DFT results

Q: What does r²SCAN+rVV10 with HSE06 band edges give for SnSe monolayer on a 1T-TaS2 electrode (remark: this method failed a lab check: a barrier's change between two contacts, against spectra)?
A: The n-type barrier height is 1.453 eV and the p-type barrier height is 0.092 eV.

Q: What does r²SCAN+rVV10 with HSE06 band edges give for the Ta2Si(101) [I4/mcm]/LuNbO4(010) [C2/c] interface (remark: this method failed a lab check: a barrier's change between two metals on one substrate)?
A: The n-type barrier height is 0.63 eV and the p-type barrier height is 4.58 eV.